Calculated properties

formula, symmetry, case, functional, remark, result
layered hexagonal (held flat) Zn0.67Mg0.33O with Sc on 4.17% of the cation sites and compensating vacancies on 2.08% of the cation sites, -, "stress-free, one quasi-random Zn29Mg16Sc2O48 cell", r2SCAN, the same calculation in HSE06 missed its lab check, calculated band gap (counting any defect levels) 2.00 eV
a-InGaO (In:Ga = 1:5), -, "O atom (bonded to 1 In and 2 Ga; 2.45 Å from the defect) at interstitial H (charge +1; as a hydroxyl; nearest metals Ga at 2.4 Å, Ga at 2.6 Å, Ga at 2.7 Å, In at 2.8 Å and In at 2.9 Å)", r2SCAN, "not checked against measurements; a learned potential made the glass; without the cell's charged background, about 0.2 eV higher per unit of positive charge; with the core hole its sign may differ", initial-state O 1s binding-energy shift (relative to its element's mean in the defect-free film) -0.12 eV; initial-state O 1s binding-energy shift (relative to the same atom without the defect) -0.04 eV
"third intermediate (INT3) in the aqueous H3PO4 cleavage of the Si-N bond of SiF3-N(CH3)2, a cluster model of SiCN", -, "3 further explicit waters, etchant at 1 mol/L, associative path; at this point: adduct", ωB97M-V/SMD//B3LYP-D4, -, Si-N Wiberg bond order (bond to the leaving group) 0.43; intrinsic atomic orbital charge on the central Si 1.92 e; intrinsic atomic orbital charge on the leaving N -0.47 e
GB diffusion of Sc in the Σ5 (310)[001] symmetric tilt GB of fcc Rh, -, -, r2SCAN, this method missed its lab check, segregation energy from its most stable site in bulk Rh (negative if bound) -0.77 eV
substitutional Cl on the O site in amorphous In-Zn-O (In:Zn = 2:1), -, -, r2SCAN, "a learned potential made the glass; not checked against measurements; the sites that gave a value needn't be typical; some of the neutral vacancies are shallow in r2SCAN, and may ionise in a larger cell", "standard deviation over sites of the Fermi level, counted upwards from the conduction band minimum, at which the ion takes two electrons and parts into a neutral O vacancy and a distant ion (charge +1) 0.18 eV"
"SiH3CH3 adsorbed on the CH3-precovered, Si-terminated C54-TiSi2(111) surface (10.3 CH3/nm²)", -, supercell area of 1.36 nm², r2SCAN+rVV10//rev-vdW-DF2, the same calculation in rev-vdW-DF2 missed its lab check on clean surfaces; the surface itself rearranges; the layer rearranges into a lower form than its reference; the layer has a lower arrangement that the search missed; may include a further rebuilding of the surface; it binds differently on the clean surface, change in adsorption energy from the clean surface (positive if weaker) 0.20 eV
free-standing 4-cation-layer film of hexagonal P-3m1 La2O3 with (10-10) faces, -, "indexed using lattice parameters 3.9, 3.9 and 6.1 Å, 2×1 simulation cell, 2 HF per 48 Å² added to each of the two surfaces", r2SCAN+rVV10, not checked against measurements; the bare film is only metastable; sensitive to the arrangement of H, "change in ionisation energy from the bare film (from the bulk band edge, mean of both faces) 0.44 eV"
"SiH2I2 adsorbed on (100)-oriented, Co/Si-terminated CoSi after prior adsorption of 3.4 CO per nm²", -, supercell area of 1.17 nm², optB88-vdW//rev-vdW-DF2, the same calculation in rev-vdW-DF2 missed its lab check on clean surfaces; an adsorbed state may be short-lived, adsorption energy (negative if bound) -2.34 eV
HfZrO4, Pc, "Ga on Hf's site next to Sc on Hf's site, polar orthorhombic phase, Hf and Zr in alternate (001) planes, charge -1, spin 1/2, about C1 symmetry, nucleus: Sc with 7 O at 2.05 to 2.41 Å, part of the defect, 2.41 Å from the atom with the most spin", HSE06, "not checked against measurements; this charge is never the stable one; the sign means little, as η is near 1", quadrupole coupling eQVzz/h of ⁴⁵Sc 15.5 MHz; field-gradient asymmetry η 0.92
reaction SiH3CH3* → CH3* + SiH3* on Si-terminated IrSi(011) (axes b < a < c) precovered with 8.9 CH3 per nm², -, supercell area of 1.57 nm², optB88-vdW//rev-vdW-DF2, not checked against measurements; the layer rearranges into a lower form than its reference; the layer has a lower arrangement that the search missed, reaction energy (each species adsorbed separately) 0.54 eV
"bare Si(111), with adatoms and rest atoms (2×2)", -, "surface Si atom (bonded to 3 Si, and to C of the adsorbate; 1.0 Å below the adsorbate-free surface's top heavy atom) beside intact adsorbed acetylacetone (enol), coverage 0.65 per nm²", r2SCAN+rVV10, "the real surface's full reconstruction is left out; at best metastable, as a reacted form is lower", shortest bond length Si-Si 2.34 Å; longest bond length Si-Si 2.37 Å; bond length Si-C (to the adsorbate) 2.02 Å
gaseous Hf(NHMe)4, -, name: tetrakis(methylamido)hafnium, G0W0@ωB97X-D3(BJ)//ωB97X-D3(BJ), not checked against measurements, "binding energy of occupied level 7 (counted from the highest, with levels of like energy grouped) 14.0 eV; binding energy of occupied level 8 (counted from the highest, with levels of like energy grouped) 14.4 eV; binding energy of occupied level 9 (counted from the highest, with levels of like energy grouped) 14.6 eV; binding energy of occupied level 10 (counted from the highest, with levels of like energy grouped) 15.6 eV; binding energy of occupied level 11 (counted from the highest, with levels of like energy grouped) 15.9 eV; binding energy of occupied level 12 (counted from the highest, with levels of like energy grouped) 21.0 eV"
missing O atom near the interface of amorphous ZrO2 with amorphous Al2O3, -, "a-ZrO2, 0.6 Å from interface 1, 3-Zr-bonded site, EF at a-ZrO2 VBM, chemical potential from the O2 molecule", HSE06, one site in one model; not checked against measurements, formation energy (charge 0) 5.70 eV
clean (10-10) surface of wurtzite ZnO, -, "surface Zn atom (bonded to H and 3 O; 0.1 Å above the adsorbate-free surface's top heavy atom) beside reacted Si2H6 (split into H4Si2 (on O and Zn) and 2 × H (on Zn)), adsorbed at a surface density of 0.75 × 10¹⁴ per cm²", r2SCAN+rVV10, other products may be lower, bond length Zn-H 1.66 Å; shortest bond length Zn-O 1.94 Å; longest bond length Zn-O 2.15 Å
TaSi2, No. 180, "Cr_Si, element-rich limits at μi = μi(pure element) or where a vacancy formation energy reaches zero, other compounds neglected", optB86b-vdW on r2SCAN geometries, not checked against measurements, "solution energy (Ta-rich, Cr from bulk Cr) 1.05 eV; solution energy (Si-rich, Cr from bulk Cr) 1.73 eV"
hydroxylated monoclinic ZrO2(-111) surface bearing 4.5 bridging OH per nm², -, "reaction O-H* + O-Zr(NEt2)3* → (O)2Zr(NEt2)2* + HNEt2 (later ligand exchange; following O-H* + Zr(NEt2)4 → O-Zr(NEt2)3* + HNEt2; the grafted Zr is bonded to two O of the surface), cell area 1.33 nm²", HSE06-D3(BJ)//r2SCAN+rVV10, not checked against measurements; other bonds change too, reaction energy (to the separated products) 1.29 eV; desorption energy of the gaseous product 0.57 eV